DFT results

r²SCAN run on intermetallic Sc8RhIn3 (space group P6_3mc) finished: nearest neighbours (Sc–Rh) = 2.60 Å, nearest neighbours (Sc–In) = 2.90 Å
r²SCAN run on La6MgSn (space group P4/mmm) finished: nearest neighbours (La–La) = 3.56 Å, nearest neighbours (La–Sn) = 3.56 Å, nearest neighbours (La–Mg) = 3.60 Å
r²SCAN run on intermetallic Rh5Ir4Cu (space group P4/mmm) finished: nearest neighbours (Rh–Cu) = 2.63 Å, nearest neighbours (Rh–Ir) = 2.66 Å, nearest neighbours (Rh–Rh) = 2.70 Å
r²SCAN run on Y3Ni2Cu (space group P4/mmm) finished: nearest neighbours (Y–Ni) = 2.92 Å, nearest neighbours (Y–Cu) = 2.99 Å
r²SCAN run on La8RuRh2Pt (space group P2/m) finished: nearest neighbours (La–Ru) = 2.80 Å, nearest neighbours (La–Rh) = 2.83 Å, nearest neighbours (La–Pt) = 2.92 Å
r2SCAN+rVV10 run on mercury indium bromide (HgInBr) (space group P4/nmm) finished: nearest neighbours (Hg–Hg) = 3.04 Å, nearest neighbours (In–Br) = 3.07 Å
r2SCAN+rVV10 run on C22H28Br2N4O2PdS2 (space group P-1) finished: nearest neighbours (N–H) = 1.02 Å, nearest neighbours (H–C) = 1.08 Å, nearest neighbours (C–O) = 1.23 Å, nearest neighbours (N–C) = 1.32 Å, nearest neighbours (C–C) = 1.39 Å, nearest neighbours (C–S) = 1.70 Å
r²SCAN run on scandium palladium phosphide (ScPd5P) (space group P4/mmm) finished: nearest neighbours (Pd–P) = 2.43 Å, nearest neighbours (Sc–Pd) = 2.79 Å
r2SCAN+rVV10 run on potassium neptunium plutonium sulfide (K2Np2PuS6) (space group C2/m) finished: nearest neighbours (Pu–S) = 2.73 Å, nearest neighbours (Np–S) = 2.77 Å, nearest neighbours (K–S) = 3.21 Å
r2SCAN+U run on BaCdNiF6 (space group P-31c) finished: nearest neighbours (Ni–F) = 2.02 Å, nearest neighbours (Cd–F) = 2.23 Å, nearest neighbours (Ba–F) = 2.61 Å
r²SCAN run on intermetallic SmAu2Al2 (space group P4/nmm) finished: nearest neighbours (Au–Al) = 2.48 Å, nearest neighbours (Sm–Al) = 3.32 Å
r²SCAN run on Ba5Al6 (space group P-6m2) finished: nearest neighbours (Al–Al) = 2.71 Å, nearest neighbours (Ba–Al) = 3.49 Å
r²SCAN run on barium indium fluoride (Ba2InF8) (space group P-1) finished: nearest neighbours (F–F) = 1.99 Å, nearest neighbours (In–F) = 2.07 Å, nearest neighbours (Ba–F) = 2.65 Å
r²SCAN run on calcium lanthanum aluminum oxide (Ca2LaAlO) (space group P4/mmm) finished: nearest neighbours (Ca–O) = 2.41 Å, nearest neighbours (La–O) = 2.54 Å, nearest neighbours (La–Al) = 3.41 Å
r²SCAN run on lithium silver zinc fluoride (LiAgZn2F8) (space group Cmmm) finished: nearest neighbours (Ag–F) = 1.97 Å, nearest neighbours (Zn–F) = 1.98 Å, nearest neighbours (Li–F) = 2.01 Å
r²SCAN run on Fe2Ru3Ir7 (space group Fmmm) finished: nearest neighbours (Ir–Ir) = 2.67 Å, nearest neighbours (Ru–Ir) = 2.67 Å, nearest neighbours (Fe–Ir) = 2.68 Å
r2SCAN+rVV10 run on C4H4N6S2 (space group C2/c) finished: nearest neighbours (H–N) = 1.05 Å, nearest neighbours (C–H) = 1.08 Å, nearest neighbours (C–N) = 1.33 Å, nearest neighbours (C–S) = 1.75 Å
r2SCAN+U run on Co2(PO4)(OH) (space group Pnnm) finished: nearest neighbours (H–O) = 0.96 Å, nearest neighbours (P–O) = 1.54 Å, nearest neighbours (Co–O) = 2.02 Å
r2SCAN+rVV10 run on lanthanum silver antimonide (La4Ag3Sb8) (space group I-42m) finished: nearest neighbours (Ag–Sb) = 2.80 Å, nearest neighbours (Sb–Sb) = 3.14 Å, nearest neighbours (La–Sb) = 3.27 Å
r²SCAN run on intermetallic Sc13Al2 (space group P-1) finished: nearest neighbours (Sc–Al) = 2.82 Å, nearest neighbours (Sc–Sc) = 3.03 Å
r²SCAN run on Ni6SbSe2 (space group I4mm) finished: nearest neighbours (Ni–Se) = 2.28 Å, nearest neighbours (Ni–Sb) = 2.59 Å, nearest neighbours (Ni–Ni) = 2.60 Å
r2SCAN+rVV10 run on C10H8Br2CdCl2N2 (space group P21/c) finished: nearest neighbours (H–C) = 1.08 Å, nearest neighbours (N–C) = 1.34 Å, nearest neighbours (C–C) = 1.39 Å, nearest neighbours (C–Cl) = 1.73 Å, nearest neighbours (N–Cd) = 2.40 Å, nearest neighbours (H–Br) = 2.69 Å
r²SCAN run on Na4OsH6 (space group R-3c) finished: nearest neighbours (Os–H) = 1.74 Å, nearest neighbours (Na–H) = 2.33 Å
r²SCAN run on ScZr4Ti (space group C2/c) finished: nearest neighbours (Zr–Ti) = 2.91 Å, nearest neighbours (Sc–Zr) = 3.05 Å